DFT results

Within DFT-LDA, a (110) slab of galena (lead(II) sulfide) (space group Fm-3m, No. 225) (10.4 Å film) (remark: doubtful: it includes the strain energy of another functional's geometry) is found to have a surface energy of 0.65 J m⁻². 2H-silver (0001) (12.0 Å film) was studied in MEAM (force field), where its surface energy equals 0.82 J m⁻². In experiments on Ag (Fm-3m), the mean surface energy is 1.14 J/m² (crystal-vapor).